Formula, Space group, System, Method, "Bond distance r_Pt–Al (bond with the largest elongation, ε_tensile = 0%) [angstrom]", "Bond distance r_Pt–Al (bond with the largest elongation, ε_tensile = 1%) [angstrom]", "Bond distance r_Pt–Al (bond with the largest elongation, ε_tensile = 2.5%) [angstrom]", "Bond distance r_Pt–Al (bond with the largest elongation, ε_tensile = 5%) [angstrom]", "Bond distance r_Pt–Al (bond with the largest elongation, ε_tensile = 7.5%) [angstrom]", "Bond distance r_Pt–Al (bond with the largest elongation, ε_tensile = 10%) [angstrom]"
intermetallic PtAl2, Fm-3m, "cubic fluorite phase, [221] tensile loading, zero lateral and shear stresses", DFT (r2SCAN), 2.554, 2.565, 2.583, 2.618, 2.655, 2.691